1T-HfSe2 (space group P-3m1)
functional: r²SCAN+rVV10
volume: 25 Å³/atom

TiCsOSe (space group Pmm2, no. 25)
functional: MACE-MPA-0 (machine-learned potential)
remark: doubtful: it relaxed to a cell whose proportions differ from the given one's by over 8%
lowest optical phonon at the zone centre (negative if imaginary): 48.86 cm⁻¹

CoPb₂Se₂Te (space group P3m1, no. 156)
functional: r2SCAN
remark: doubtful: it includes the strain energy of another functional's geometry
formation energy: -0.3 eV/atom

Bi₂MnCrYb (space group P3m1, no. 156), biaxially strained by +3% in the (0001) plane
functional: SCAN
remark: 4f moments left out
magnetic moment: 0.1 μB/atom

Zn₅Cd₅S₂Se₈ (space group Cm, no. 8)
functional: PET-MAD-S 1.6 (machine-learned potential)
lowest optical phonon at the zone centre (negative if imaginary): 27.93 cm⁻¹

SnRu₂PbO₆ (space group P4/mmm, no. 123), P = 8 GPa
functional: SevenNet-l3i5 (machine-learned potential)
volume: 12 Å³/atom

ordered SnSe₀.₅Te₀.₅ (space group Amm2, no. 38), biaxially strained by +3% in the (001) plane
functional: PBE+rVV10L
energy relative to the unstrained cell: 17.92 meV/atom
mean in-plane stress, positive in tension: 3.050 GPa

CdTl₂Se₂O₆ (space group R-3m, no. 166), lattice fixed to that of K₂CdSe₂O₆
functional: r2SCAN
remark: doubtful
electron effective mass: 0.67 m_e

2H-WTe₂
functional: LDA
lowest optical phonon at the zone centre (negative if imaginary): 29.86 cm⁻¹

Ag₂Au (space group P-3m1, no. 164)
functional: LDA
density of states at the Fermi level: 0.259 states/eV per atom
mean Fermi velocity: 13.18 10⁵ m/s

Li5AsO (space group F-43m)
functional: PBEsol
density: 1.990 g/cm³
mean distance to the nearest neighbour: 2.074 Å
lattice constant a: 7.485 Å
mean distance from the As site to its 16 nearest neighbours: 3.132 Å

Ti3V3C2N4 (space group C2/m), -1.2% biaxial strain in the (001) plane
functional: PET-OMat-S (machine-learned potential)
volume: 9 Å³/atom

SnMoSe₄ (space group Imma, no. 74)
functional: r2SCAN
volume: 26 Å³/atom

Sn₃PtP₂ (space group P1, no. 1)
functional: PBE
density of states within about 0.4 eV of the Fermi level: 0.167 states/eV per atom

Ir₂RuTiO₈ (space group Cmm2, no. 35), -0.8% uniaxial deformation along [010]
functional: PBE
longest distance from O to its first shell of neighbours: 2.035 Å
mean transverse strain: 0.152 %

HfSiO4 (space group I41/amd), +3.6% uniaxial strain along [100], other dimensions held
functional: HSE06@PBE
calculated smallest direct gap: 7.381 eV

delta′-NbN
functional: PBEsol
density: 8.516 g/cm³
mean distance to the nearest neighbour: 2.193 Å
lattice constant a: 2.958 Å
lattice constant c: 5.504 Å
mean distance from the Nb site to its 6 nearest neighbours: 2.193 Å
lab value: a = 2.968, c = 5.548 Å (hexagonal); NbN (B1 (NaCl), Fm-3m): density = 8.43 g/cm³

zinc-blende SnC
functional: r2SCAN
formation energy: 0.7 eV/atom

Fe₃Pt (space group P4/mmm, no. 123)
functional: r2SCAN
density of states within about 0.2 eV of the Fermi level: 0.677 states/eV per atom
mean Fermi velocity: 3.265 10⁵ m/s
spin polarisation near the Fermi level: -64.47 %
largest spin moment on one atom: 3.056 μB
lab value: Fe3Pt (ordered fcc, Pm-3m): ordered moment = 2.7 μB (for Fe)

hexagonal Gd₂O₃, biaxially strained by -1% in the (0001) plane
functional: PET-OMat-S (machine-learned potential)
energy relative to the unstrained cell: 2.307 meV/atom
mean in-plane stress, positive in tension: -2.638 GPa

ordered Sn₀.₇₅Si₀.₂₅O₂ (space group R-3, no. 148)
functional: PBE
volume: 10 Å³/atom

RbC₈ (space group P6/mmm, no. 191), +2% uniaxial deformation along [0001]
functional: LDA
remark: doubtful
lattice constant c: 5.619 Å

SnF₂Br₂ (space group Cmmm, no. 65), biaxially strained by +2.4% in the (010) plane
functional: rVV10
volume: 29 Å³/atom

Ru₂CaSrO₆ (space group Imm2, no. 44), +0.75% uniaxial deformation along [100]
functional: PBEsol
magnetic moment: 0.4 μB/atom